| Crystal | Symmetry | Case | Theory | Remark | Result |
|---|---|---|---|---|---|
| RhCo7 intermetallic | Fm-3m, cubic | - | DFT-r2SCAN | - | D(E) averaged from about 0.4 eV below to about 0.4 eV above E_F 0.777 states/eV per atom; spin polarization near E_F -64.98 %; largest single-site spin moment (m_max) 2.004 μ_B |
| Hf2NiGeSi | C2/m | - | DFT-r2SCAN | - | cell volume per atom 15.9 Å³ per atom |
| MnSeTe | P3m1, trigonal | two-dimensional structure, 1-layer-thick film | rVV10 | doubtful | spin-orbit-induced magnetic anisotropy energy (positive for an easy axis) 0.375 meV per atom |
| HfCu2Al intermetallic | P6_3/mmc, hexagonal | germanium dopant on an aluminum site (GeAl), 1/8 substitution | DFT-HSE06 | - | D(E) averaged from about 0.4 eV below to about 0.4 eV above E_F 0.264 states/eV per atom |
| titanium niobium nitride (Ti4NbN4) | I4/m, tetragonal | - | r²SCAN+rVV10 | - | E_f -1.79 eV/atom |
| ferroelectric RbH2PO4 | Fdd2 | neutral H vacancy, 32-atom cell, from the pure elements | SCAN | doubtful: it includes the strain energy of another functional's geometry | ΔE_f 3.07 eV |
| CrMoPt6 intermetallic | P-6m2, hexagonal | - | DFT-PBEsol | doubtful: two programs disagree under PBEsol | total magnetic moment per atom 0.33 μB per atom |
| Sc2Cr2CSi2 | C2/m, monoclinic | - | r²SCAN+SOC | - | calculated energy gap 0.00 eV |
| Ag3MnP2O8 | P-1, triclinic | - | DFT-r2SCAN | - | largest single-site spin moment (m_max) 3.464 μ_B |
| strontium cobalt ruthenium oxide (Sr3CoRuO6) | R-3c, rhombohedral | tantalum dopant on a ruthenium site (TaRu), 1/4 substitution | DFT-HSE06 | doubtful: it includes the strain energy of another functional's geometry | ΔE_sub -5.59 eV |
| As8Se3 | R-3m | - | r²SCAN+D3(BJ) | - | D(E) averaged from about 0.4 eV below to about 0.4 eV above E_F 0.101 states/eV per atom |
| HfSnS2Se2 | C2 | - | DFT-PBEsol | - | D(E) averaged from about 0.4 eV below to about 0.4 eV above E_F 0.165 states/eV per atom |